Computed values

1. NH$_{3}$ on the (321) surface of molybdenum: detailed balance with unit sticking on optB88-vdW//rev-vdW-DF2 (remark: the same calculation in rev-vdW-DF2 missed its lab check on binding energies) log10 of the rate constant for desorption in s⁻¹ at 200 °C 3.4, log10 of the rate constant for desorption in s⁻¹ at 300 °C 5.4, log10 of the rate constant for desorption in s⁻¹ at 400 °C 6.7